Computed values

Formula & Case & Method & Remark & Result \\
\hline
water attack on the SiN_x model cluster Si(OH)$_3$-NHSiH$_3$ in the aqueous phase with rupture of the Si–N bond & 4 additional explicit water molecules, pure water, associative pathway, not the lowest one found & ωB97M-V/C-PCM//B3LYP-D4 & this method missed its lab check; ωB97M-V's Si-N barriers are far below those from measured etch rates & Gibbs energy barrier at 25 °C (largest rise from the reactants or any minimum reached first) 93.0 kJ/mol \\
Ge–O bond cleavage in Ge(OH)-OGeOH (a cluster model of GeO) by H$_2$O$_2$ in aqueous solution with the reagent's O–O bond left intact & 3 additional explicit water molecules, 1 M etchant, associative mechanism & ωB97M-V/SMD//B3LYP-D4 & this method missed its lab check & Gibbs energy barrier at 25 °C (largest rise from the reactants or any minimum reached first, even off the path) 36.7 kJ/mol; log10 of the Eyring rate per bond in s⁻¹ (25 °C, 1 mol/L of etchant) 6.4; log10 of the second-order Eyring rate constant per bond in L mol⁻¹ s⁻¹ (25 °C, dilute limit) 6.8 \\
wet-etch step in which HCl in water breaks the Zr-O bond of the ZrO$_2$ cluster model Zr(OH)$_2$F-OZr(OH)$_3$ & reactants plus 3 explicit H2O, preformed etchant complex conc. 1 M, incoming group attaches to the metal first & ωB97M-V/SMD//B3LYP-D4 & this method missed its lab check; the metal has fewer neighbors than in many solids, so may react far more easily than its film; the metal may hold too few waters; ωB97M-V's barriers on metals are below measured ones; forms with a further bridge, which can be much lower, were left out & Gibbs energy barrier at 25 °C (largest rise from the reactants or any minimum reached first, even off the path) 54.4 kJ/mol \\
the aqueous cleavage of the Si-Cl bond of Si(SiH3)3-Cl (a cluster model of silicon after a halogen's etch) by HF2⁻ & 2 further explicit waters, etchant at 1 mol/L, associative path & DLPNO-CCSD(T)/CBS//B3LYP-D4 plus ωB97M-V/SMD solvation & this method missed its lab check; rough, as its top isn't a saddle & Gibbs energy barrier at 25 °C (largest rise from the reactants or any minimum reached first) 22.5 kJ/mol; log10 of the Eyring rate per bond in s⁻¹ (25 °C, 1 mol/L of etchant) 8.8 \\
Si–O bond-breaking reaction between the F⁻ ion and Si(OH)$_3$-OH under aqueous conditions & 1 M etchant, 6 more waters treated explicitly, associative channel, distinct from the lowest-lying path found & LC-ωPBE-D3(BJ)/SMD//B3LYP-D4 & this method missed its lab check & Gibbs energy barrier at 25 °C (largest rise from the reactants or any minimum reached first) 75.8 kJ/mol \\
Si-O bond cleavage in the Si(OH)$_3$-OC$_2$H$_5$ cluster model of deposited SiO$_2$ by the OH⁻ anion in aqueous solution & 3 additional explicit water molecules, 1 M etchant, associative mechanism & ωB97M-V/C-PCM//B3LYP-D4 & this method missed its lab check & Gibbs energy barrier at 25 °C (largest rise from the reactants or any minimum reached first) 48.7 kJ/mol; log10 of the Eyring rate per bond in s⁻¹ (25 °C, 1 mol/L of etchant) 4.3 \\
cleavage of the Si–O bond in Si(OH)$_3$-OH by aqueous HF$_2$⁻ & 1 M etchant, 4 more waters treated explicitly, associative channel, distinct from the lowest-lying path found & DLPNO-CCSD(T)/CBS//B3LYP-D4 plus ωB97M-V/SMD solvation & this method missed its lab check & Gibbs energy barrier at 25 °C (largest rise from the reactants or any minimum reached first) 60.3 kJ/mol \\
aqueous cleavage of the Ti-N bond of Ti(OOH)(OH)2-NHTi(OH)3 (a cluster model of titanium nitride in peroxide) by H3PO4 & 3 additional explicit waters, etchant concentration 1 mol/L, via initial coordination of the entering group to the metal & ωB97M-V/C-PCM//B3LYP-D4 & this method missed its lab check; the metal has fewer neighbors than in many solids, so may react far more easily than its film; the metal may hold too few waters; ωB97M-V's barriers on metals are below measured ones; forms with a further bridge, which can be much lower, were left out & Gibbs energy barrier at 25 °C (largest rise from the reactants or any minimum reached first) 39.6 kJ/mol; log10 of the Eyring rate per bond in s⁻¹ (25 °C, 1 mol/L of etchant) 5.9 \\
nucleophilic cleavage of the Si–Br bond in Si(SiH$_3$)$_3$–Br (a cluster model for Si following a halogen etch) by the F⁻ anion in aqueous media & 1 further explicit water, etchant at 1 mol/L, associative path & ωB97M-V/SMD//B3LYP-D4 & this method missed its lab check; rough, as its top isn't a saddle; with so few waters the barrier may be far off & Gibbs energy barrier at 25 °C (largest rise from the reactants or any minimum reached first) 21.1 kJ/mol; log10 of the Eyring rate per bond in s⁻¹ (25 °C, 1 mol/L of etchant) 9.1 \\
aqueous cleavage of the Si-N bond of Si(NH$_2$)(OH)$_2$-N(SiH$_3$)$_2$ (a cluster model of silicon nitride) by the HO$_2$⁻ anion with its O-O bond intact & 3 additional explicit water molecules, 1 M etchant, associative mechanism & PBE0-D3(BJ)/SMD//B3LYP-D4 & this method missed its lab check; ωB97M-V's Si-N barriers are far below those from measured etch rates & Gibbs energy barrier at 25 °C (largest rise from the reactants or any minimum reached first) 66.7 kJ/mol; log10 of the Eyring rate per bond in s⁻¹ (25 °C, 1 mol/L of etchant) 1.1 \\
HF/H$_3$PO$_4$-mediated aqueous cleavage of the Si-O bond, borosilicate glass cluster model Si(OH)$_3$-OB(OH)$_2$ & associative route in 1 M pre-associated etchant with 3 extra explicit solvent waters, an alternative to the lowest-lying route located & LC-ωPBE-D3(BJ)/SMD//B3LYP-D4 & this method missed its lab check & Gibbs energy barrier at 25 °C (largest rise from the reactants or any minimum reached first) 66.4 kJ/mol \\
aqueous cleavage of the Si-Si bond of Si(OH)-Si at a corner of a ten-atom cage cut from silicon and capped with H, as on a (111) face (a cluster model of silicon) by acid hydrolysis with H3O⁺ & 3 additional explicit water molecules, 1 M etchant, direct pathway without adduct formation & ωB97M-V/SMD//B3LYP-D4 & this method missed its lab check; probably too high, as the hydronium must stay beside the bond & Gibbs energy barrier at 25 °C (largest rise from the reactants or any minimum reached first) 154.4 kJ/mol; log10 of the Eyring rate per bond in s⁻¹ (25 °C, 1 mol/L of etchant) -14.3; log10 of the second-order Eyring rate constant per bond in L mol⁻¹ s⁻¹ (25 °C, dilute limit) -14.3 \\
aqueous reaction of H$_3$PO$_4$ with Si(OH)F$_2$–NHSiH$_3$ (a molecular model of silicon nitride) to cleave the Si–N linkage & 3 additional explicit water molecules, 1 M etchant, associative mechanism & LC-ωPBE-D3(BJ)/SMD//B3LYP-D4 & this method missed its lab check; ωB97M-V's Si-N barriers are far below those from measured etch rates & Gibbs energy barrier at 25 °C (largest rise from the reactants or any minimum reached first) 32.4 kJ/mol; log10 of the Eyring rate per bond in s⁻¹ (25 °C, 1 mol/L of etchant) 7.1 \\
the aqueous cleavage of the Al-N bond of AlF2(H2O)-NHAl(OH)2(H2O) (a cluster model of AlN) by OH⁻ & 3 further explicit waters, etchant at 1 mol/L, hydrolysis & LC-ωPBE-D3(BJ)/SMD//B3LYP-D4 & this method missed its lab check; the metal has fewer neighbors than in many solids, so may react far more easily than its film; the metal may hold too few waters; ωB97M-V's barriers on metals are below measured ones; forms with a further bridge, which can be much lower, were left out & Gibbs energy barrier at 25 °C (largest rise from the reactants or any minimum reached first) 41.7 kJ/mol; log10 of the Eyring rate per bond in s⁻¹ (25 °C, 1 mol/L of etchant) 5.5 \\
OH⁻-induced splitting of SiF$_3$-NHBH$_2$ (SiBN model cluster) at its Si–N bond under aqueous conditions & 1 M etchant, 3 more waters treated explicitly, associative channel, distinct from the lowest-lying path found & PBE0-D3(BJ)/SMD//B3LYP-D4 & this method missed its lab check; ωB97M-V's Si-N barriers are far below those from measured etch rates & Gibbs energy barrier at 25 °C (largest rise from the reactants or any minimum reached first) 88.9 kJ/mol \\
wet-etch step in which aqueous F⁻ breaks the Ge-O bond of Ge(OH)F$_2$-OSiH$_3$ (cluster model for SiGe oxide) & 3 additional explicit water molecules, 1 M etchant, associative mechanism & ωB97M-V/SMD//B3LYP-D4 & this method missed its lab check & Gibbs energy barrier at 25 °C (largest rise from the reactants or any minimum reached first) 31.5 kJ/mol; log10 of the Eyring rate per bond in s⁻¹ (25 °C, 1 mol/L of etchant) 7.3 \\
aqueous cleavage of the Si-C bond of Si(OH)2F-CH2SiH3 (a cluster model of SiC or SiCO) by water (helped by NH3) & 3 additional explicit water molecules, 1 M etchant, associative mechanism & LC-ωPBE-D3(BJ)/SMD//B3LYP-D4 & this method missed its lab check & Gibbs energy barrier at 25 °C (largest rise from the reactants or any minimum reached first) 137.2 kJ/mol; log10 of the Eyring rate per bond in s⁻¹ (25 °C, 1 mol/L of etchant) -11.3 \\
the aqueous cleavage of the Ge-O bond of GeF3-OSi(OH)3 (a cluster model of a silicate of Ge) by F⁻ & 3 further explicit waters, etchant at 1 mol/L, an alternative to the lowest path found, associative path & ωB97M-V/SMD//B3LYP-D4 & this method missed its lab check; rough, as a constrained structure stands in for a saddle & Gibbs energy barrier at 25 °C (largest rise from the reactants or any minimum reached first) 38.0 kJ/mol \\
the aqueous cleavage of the Si-O bond of Si(OH)2F-OSiH3 (a cluster model of SiO2) by H3PO4 with H3O⁺ & 3 further explicit waters, etchant at 1 mol/L, its parts already together, associative path & ωB97M-V/SMD//B3LYP-D4 & this method missed its lab check & Gibbs energy barrier at 25 °C (largest rise from the reactants or any minimum reached first) 73.3 kJ/mol; log10 of the Eyring rate per bond in s⁻¹ (25 °C, 1 mol/L of preassociated etchant) -0.1 \\
wet chemical oxidation of the Ga-As bond in GaAs (cluster model GaCl$_2$(H$_2$O)-AsH$_2$) by aqueous Br$_2$ & stepwise oxidative pathway, 1 M etchant, 3 added explicit waters & ωB97M-V/C-PCM//B3LYP-D4 & this method missed its lab check; the metal has fewer neighbors than in many solids, so may react far more easily than its film; the metal may hold too few waters; ωB97M-V's barriers on metals are below measured ones & Gibbs energy barrier at 25 °C (largest rise from the reactants or any minimum reached first) 2.7 kJ/mol; log10 of the Eyring rate per bond in s⁻¹ (25 °C, 1 mol/L of etchant) 12.3 \\
aqueous oxidation of the Si-Si bond of SiH(OSiH3)2-SiH3 (a cluster model of silicon's native oxide) by ClO⁻ & stepwise oxidative pathway, 1 M etchant, 3 added explicit waters & ωB97M-V/C-PCM//B3LYP-D4 & this method missed its lab check; only the oxidant's O transfer was searched, and its Cl transfer may be much faster & Gibbs energy barrier at 25 °C (largest rise from the reactants or any minimum reached first) 33.0 kJ/mol; log10 of the Eyring rate per bond in s⁻¹ (25 °C, 1 mol/L of etchant) 7.0 \\
wet-etch step in which H$_3$PO$_4$ in water breaks the Hf-O bond of the HfO$_2$ cluster model Hf(OH)$_3$-OHf(OH)$_3$ & 4 additional explicit waters, etchant concentration 1 mol/L, via initial coordination of the entering group to the metal & PBE0-D3(BJ)/SMD//B3LYP-D4 & this method missed its lab check; the metal has fewer neighbors than in many solids, so may react far more easily than its film; the metal may hold too few waters; ωB97M-V's barriers on metals are below measured ones; forms with a further bridge, which can be much lower, were left out & Gibbs energy barrier at 25 °C (largest rise from the reactants or any minimum reached first) 47.2 kJ/mol; log10 of the Eyring rate per bond in s⁻¹ (25 °C, 1 mol/L of etchant) 4.5 \\
F⁻-mediated scission of the Si-Si σ bond in SiH$_3$-SiH$_3$ in water (cluster model of silicon) & 1 further explicit water, etchant at 1 mol/L, associative path & ωB97M-V/SMD//B3LYP-D4 & this method missed its lab check; rough, as its top isn't a saddle; with so few waters the barrier may be far off & Gibbs energy barrier at 25 °C (largest rise from the reactants or any minimum reached first) 45.3 kJ/mol; log10 of the Eyring rate per bond in s⁻¹ (25 °C, 1 mol/L of etchant) 4.9; log10 of the second-order Eyring rate constant per bond in L mol⁻¹ s⁻¹ (25 °C, dilute limit) 4.9 \\
the aqueous cleavage of the Ge-Si bond of Ge(SiH3)2(OH)-SiH3 (a cluster model of SiGe) by acid hydrolysis with H3O⁺ & 3 further explicit waters, etchant at 1 mol/L, an alternative to the lowest path found, dissociative path & ωB97M-V/SMD//B3LYP-D4 & this method missed its lab check; rough, as a constrained structure stands in for a saddle; probably too high, as the hydronium must stay beside the bond; ωB97M-V's barriers for Ge and SiGe are far above those from measured etch rates & Gibbs energy barrier at 25 °C (largest rise from the reactants or any minimum reached first) 195.3 kJ/mol \\